Compound, Symmetry, System, Method, Result
Cs2AuCuTeSe, "Cm, No. 8", 1:1 superlattice, PBEsol, bulk modulus 14 GPa
CdTiGa2, "P4/mmm, No. 123", -, r2SCAN, N(E) within ~0.4 eV of E_F 0.351 states/eV per atom; G_VRH 53.26 GPa; polycrystalline Young's modulus (Hill) 136.2 GPa; elastic stiffness constant C11 172.1 GPa; elastic stiffness constant C12 68.30 GPa; elastic stiffness constant C13 64.02 GPa
GeScBiS2Te2, "Imm2, No. 44", 3:3 superlattice, r2SCAN, atomic volume 28.1 Å³ per atom
TiNbAl2, "P4/mmm, No. 123", 1:1 superlattice, BEEF-vdW, "elastic stiffness constant C33 192.8 GPa; elastic stiffness constant C44 114.6 GPa; Poisson's ratio (Voigt–Reuss–Hill average) 0.282; speed of sound (longitudinal, polycrystalline) 6.693 km s⁻¹; polycrystalline shear wave velocity 3.690 km s⁻¹; θ_D from elastic constants 481.0 K"